Simulation summary

Fe2RuV (P4/mmm) by PET-OMat-S (machine-learned potential) => Voigt–Reuss–Hill shear modulus 55.36 GPa, modulus of elasticity (Hill average) 143.2 GPa, elastic modulus C11 173.9 GPa, elastic modulus C12 154.2 GPa, elastic modulus C13 82.64 GPa, elastic modulus C33 119.6 GPa